[r²SCAN] AcNi2As2 (Pnma), (113) surface, no spin: E_vac − E_F = 3.7 eV
[r²SCAN] AcCu2Si2 (I4/mmm), (103) surface: E_vac − E_F = 3.6 eV
[PBEsol] Co3Ir2Zn2Ga4 (0001) (P-3m1), treated as non-magnetic: E_vac − E_F = 4.4 eV
[r²SCAN+rVV10] Ta2Co2GaSb (010) (Pmc2_1): E_vac − E_F = 4.3 eV
[r²SCAN] C11b Zr2Pd (103): E_vac − E_F = 3.9 eV
[r²SCAN+rVV10] Co2SnAs (P21/c), (010) surface: E_vac − E_F = 4.7 eV
[PBEsol] LiMgCuAl (F-43m), (110) surface: E_vac − E_F = 3.7 eV
[r²SCAN] BaCu2Si (11-20) (P6_3/mmc): E_vac − E_F = 2.8 eV
[r²SCAN] CuMg5Sn11TaO30 (010) (Cm): E_vac − E_F = 4.2 eV
[r²SCAN] Sc2Zr3In10Pb5 (051) (F222): E_vac − E_F = 3.9 eV
[r²SCAN] La3AlN (11-22) (P6_3/mmc): E_vac − E_F = 2.8 eV
[r²SCAN] HfV2N3 (130) (Immm): E_vac − E_F = 2.8 eV